| Compound | Space group | Theory | Density of states N(E) averaged over approximately E<sub>F</sub> ± 0.4 eV [states/eV per atom] |
|---|---|---|---|
| niobium(IV) selenide (NbSe<sub>2</sub>) | P6<sub>3</sub>/mmc, #194 | r2SCAN | 0.605 |